Within HSE06, a substitutional strontium impurity at the hafnium site paired with a substitutional zirconium impurity at the hafnium site in ferroelectric orthorhombic HfO$_2$ is found to have an E$_{bind}$ (E$_F$ at midgap, positive = bound) of 0.01 eV, an E$_{bind}$ (E$_F$ at the CBM, positive = bound) of -0.40 eV and an E$_{bind}$ (neutral pair from neutral constituents, positive = bound) of 0.04 eV.